Simulation summary

tetragonal TiTaN2 in I4_1/amd, tetragonal, oxygen trapped by the nitrogen vacancy, O surrounded by 3 Ta, 3 Ti and 2 N by PBEsol on rescaled r2SCAN geometries (remark: not checked against measurements; the real crystal is probably full of vacancies, unlike this ideal one) → binding energy of interstitial oxygen to the vacancy excluding ZPE (positive for attraction) 5.14 eV, Eb(O–vacancy) for interstitial O (positive = bound, incl. r²SCAN ZPE) 5.21 eV